We ran DFT-r2SCAN on the interface between Ta2C and H-terminated diamond(100) and found that its interface energy is 3.43 J/m².
We ran DFT-r2SCAN on the interface between CuTe and AlGaAs2(001) and found that its interface energy is 0.00 J/m².
When the interface between NbN and AlN(000-1) is calculated with DFT-r2SCAN, the interface energy is 0.59 J/m².
When the interface between Co and AlGaSb2(110) is calculated with DFT-r2SCAN, the interface energy is 1.25 J/m².
We ran DFT-r2SCAN on the interface between Yb3Si5 and InAs(100) and found that its interface energy is 0.30 J/m².
When the interface between Os and H-terminated diamond(100) is calculated with DFT-r2SCAN, the interface energy is 3.85 J/m².
We ran DFT-r2SCAN on the interface between NbN and diamond(111) and found that its interface energy is 2.97 J/m².
We ran DFT-r2SCAN on the interface between TiAl and InGaAs2(110) and found that its interface energy is 0.36 J/m².
When the interface between NbN and ZnO(10-10) is calculated with DFT-r2SCAN, the interface energy is 0.46 J/m².
We ran DFT-r2SCAN on the interface between Yb3Si5 and diamond(100) and found that its interface energy is 3.95 J/m².
When the interface between ErAu2 and ZnO(000-1) is calculated with DFT-r2SCAN, the interface energy is -1.75 J/m².
We ran DFT-r2SCAN on K on InGaP2(110) and found that its interface energy is -0.17 J/m².